Computed values

Calculations on H loss from adsorbed CH3CC to give CH2CC* and H* on β-Mo2N(001) with Mo/N termination with harmonic transition-state theory on optB88-vdW//rev-vdW-DF2 (remark: the same calculation in rev-vdW-DF2 missed its lab check on barriers) yield a log10 of the forward rate constant in s⁻¹ (200 °C) of 8.6, a log10 of the forward rate constant in s⁻¹ (300 °C) of 9.2 and a log10 of the forward rate constant in s⁻¹ (400 °C) of 9.6.
With harmonic transition-state theory on rev-vdW-DF2, we obtain for the elementary step *SiIOC(CH3)(CHC(CH3)(O)) → *acac + *SiI over PtSi(011) (Si-terminated, cell with b < a < c) (acac: acetylacetonate) (remark: this method missed its lab check on barriers; a much lower path may exist) a log10 of the forward rate constant in s⁻¹ (200 °C) of -2.2, a log10 of the forward rate constant in s⁻¹ (300 °C) of 0.7, a log10 of the forward rate constant in s⁻¹ (400 °C) of 2.8 and a log10 of the backward rate constant in s⁻¹ (300 °C, per site at unit coverages) of 4.3.
With harmonic transition-state theory on rev-vdW-DF2, we obtain for Ru(C6H6)* → Ru* + C6H6* on the Ru(10-15) surface (remark: this method missed its lab check on barriers) a log10 of the forward rate constant in s⁻¹ (200 °C) of 4.3, a log10 of the forward rate constant in s⁻¹ (300 °C) of 5.7, a log10 of the forward rate constant in s⁻¹ (400 °C) of 6.7 and a log10 of the backward rate constant in s⁻¹ (300 °C, per site at unit coverages) of 7.0.
With harmonic transition-state theory on optB88-vdW//rev-vdW-DF2, we obtain for SiO* → O* + Si* on W(110) (remark: the same calculation in rev-vdW-DF2 missed its lab check on barriers) a log10 of the forward rate constant in s⁻¹ (200 °C) of 11.7, a log10 of the forward rate constant in s⁻¹ (300 °C) of 12.0, a log10 of the forward rate constant in s⁻¹ (400 °C) of 12.1, a log10 of the backward rate constant in s⁻¹ (300 °C, per site at unit coverages) of 3.4 and a log10 of the reaction probability per collision from the gas (300 °C) of 0.0.
With harmonic transition-state theory on optB88-vdW//rev-vdW-DF2, we obtain for cleavage of iodine from surface-bound AlFI2, with AlFI and I both staying adsorbed, on Al3Ti(110) terminated by aluminum (remark: the same calculation in rev-vdW-DF2 missed its lab check on barriers) a log10 of the forward rate constant in s⁻¹ (200 °C) of 10.5, a log10 of the forward rate constant in s⁻¹ (300 °C) of 10.8, a log10 of the forward rate constant in s⁻¹ (400 °C) of 11.1, a log10 of the backward rate constant in s⁻¹ (300 °C, per site at unit coverages) of 12.1 and a log10 of the reaction probability per collision from the gas (300 °C) of 0.0.
With harmonic transition-state theory on rev-vdW-DF2, we obtain for cleavage of chlorine from surface-bound AlH(CH3)2Cl, with AlH(CH3)2 and Cl both staying adsorbed, on Al3Ta(110) terminated by aluminum (remark: this method missed its lab check on barriers) a log10 of the forward rate constant in s⁻¹ (200 °C) of 7.6, a log10 of the forward rate constant in s⁻¹ (300 °C) of 8.4, a log10 of the forward rate constant in s⁻¹ (400 °C) of 9.0 and a log10 of the backward rate constant in s⁻¹ (300 °C, per site at unit coverages) of 7.9.
With harmonic transition-state theory on r2SCAN+rVV10//rev-vdW-DF2, we obtain for the reaction Ir(MeCp)(chd)* + O* → Ir(MeCp)* + cyclo[CH(O)CHCH2CH2CHCH]* on Ir(211) (chd: 1,3-cyclohexadiene) (remark: the same calculation in rev-vdW-DF2 missed its lab check on barriers; a much lower path may exist; only an estimate, as no saddle converged) a log10 of the forward rate constant in s⁻¹ (200 °C, per site at unit coverages) of -18.7, a log10 of the forward rate constant in s⁻¹ (300 °C, per site at unit coverages) of -13.1, a log10 of the forward rate constant in s⁻¹ (400 °C, per site at unit coverages) of -9.2 and a log10 of the backward rate constant in s⁻¹ (300 °C, per site at unit coverages) of -12.3.
Calculations on *CH3CHCH → *CH2CHCH + *H on the Co/Si-terminated CoSi2(110) facet with harmonic transition-state theory on r2SCAN+rVV10//rev-vdW-DF2 (remark: the same calculation in rev-vdW-DF2 missed its lab check on barriers) yield a log10 of the forward rate constant in s⁻¹ (200 °C) of 4.6, a log10 of the forward rate constant in s⁻¹ (300 °C) of 6.0, a log10 of the forward rate constant in s⁻¹ (400 °C) of 6.9 and a log10 of the backward rate constant in s⁻¹ (300 °C, per site at unit coverages) of 4.6.
Calculations on the reaction TiCpNCl2* → TiNCl2* + (Cp)* on N/Ti-terminated TiN(100) with harmonic transition-state theory on optB88-vdW//rev-vdW-DF2 (remark: the same calculation in rev-vdW-DF2 missed its lab check on barriers) yield a log10 of the forward rate constant in s⁻¹ (200 °C) of -5.7, a log10 of the forward rate constant in s⁻¹ (300 °C) of -2.5, a log10 of the forward rate constant in s⁻¹ (400 °C) of -0.3 and a log10 of the backward rate constant in s⁻¹ (300 °C, per site at unit coverages) of -4.1.
Calculations on the reaction MoOBr* → MoBr* + O* on Mo(321) with harmonic transition-state theory on rev-vdW-DF2 (remark: this method missed its lab check on barriers; the barrier may be far too high, as the path may not begin at the reactant's lowest pose) yield a log10 of the forward rate constant in s⁻¹ (200 °C) of 6.0, a log10 of the forward rate constant in s⁻¹ (300 °C) of 7.2, a log10 of the forward rate constant in s⁻¹ (400 °C) of 8.1 and a log10 of the backward rate constant in s⁻¹ (300 °C, per site at unit coverages) of 5.9.
Calculations on *AlClI3 → *AlClI2 + *I on the Al/Sc-terminated Al3Sc(111) facet with harmonic transition-state theory on RPBE//rev-vdW-DF2 (remark: further bonds break past the saddle) yield a log10 of the forward rate constant in s⁻¹ (200 °C) of 9.4, a log10 of the forward rate constant in s⁻¹ (300 °C) of 9.9, a log10 of the forward rate constant in s⁻¹ (400 °C) of 10.3 and a log10 of the backward rate constant in s⁻¹ (300 °C, per site at unit coverages) of 3.7.
Calculations on SiF2N(CH3)2* → N(CH3)2* + SiF2* on Si-terminated C54-TiSi2(111) with harmonic transition-state theory on r2SCAN+rVV10//rev-vdW-DF2 (remark: the same calculation in rev-vdW-DF2 missed its lab check on barriers) yield a log10 of the forward rate constant in s⁻¹ (200 °C) of 4.8, a log10 of the forward rate constant in s⁻¹ (300 °C) of 6.5, a log10 of the forward rate constant in s⁻¹ (400 °C) of 7.6 and a log10 of the backward rate constant in s⁻¹ (300 °C, per site at unit coverages) of 10.7.
With harmonic transition-state theory on optB88-vdW//rev-vdW-DF2, we obtain for cleavage of hydrogen from surface-bound CNH, with CN and H both staying adsorbed, on RuAl(100) terminated by aluminum (remark: the same calculation in rev-vdW-DF2 missed its lab check on barriers; a much lower path may exist) a log10 of the forward rate constant in s⁻¹ (200 °C) of 0.3, a log10 of the forward rate constant in s⁻¹ (300 °C) of 2.7, a log10 of the forward rate constant in s⁻¹ (400 °C) of 4.4 and a log10 of the backward rate constant in s⁻¹ (300 °C, per site at unit coverages) of -3.4.
Calculations on the reaction Cu(hfac)(cod)* + H* → Cu(cod)* + Hhfac* on Cu(111) (Hhfac: hexafluoroacetylacetone (enol), cod: 1,5-cyclooctadiene, hfac: hexafluoroacetylacetonate) with harmonic transition-state theory on r2SCAN+rVV10//rev-vdW-DF2 (remark: the same calculation in rev-vdW-DF2 missed its lab check on barriers; DFT didn't follow the whole path) yield a log10 of the forward rate constant in s⁻¹ (200 °C, per site at unit coverages) of 6.9, a log10 of the forward rate constant in s⁻¹ (300 °C, per site at unit coverages) of 8.2 and a log10 of the forward rate constant in s⁻¹ (400 °C, per site at unit coverages) of 9.1.
With harmonic transition-state theory on RPBE//rev-vdW-DF2, we obtain for dissociation of adsorbed CH2CHCH into CHCHCH* and H* on Si-terminated t-MoSi2(112) (tetragonal) a log10 of the forward rate constant in s⁻¹ (200 °C) of -0.7, a log10 of the forward rate constant in s⁻¹ (300 °C) of 1.7, a log10 of the forward rate constant in s⁻¹ (400 °C) of 3.5 and a log10 of the backward rate constant in s⁻¹ (300 °C, per site at unit coverages) of 2.7.
Calculations on the reaction Co(CH2CHCH)* → Co* + CH2CHCH* on Co(0001) with harmonic transition-state theory on r2SCAN+rVV10//rev-vdW-DF2 (remark: the same calculation in rev-vdW-DF2 missed its lab check on barriers; the saddle has no imaginary mode on a rigid slab) yield a log10 of the forward rate constant in s⁻¹ (200 °C) of 9.9, a log10 of the forward rate constant in s⁻¹ (300 °C) of 10.4, a log10 of the forward rate constant in s⁻¹ (400 °C) of 10.8 and a log10 of the backward rate constant in s⁻¹ (300 °C, per site at unit coverages) of 9.9.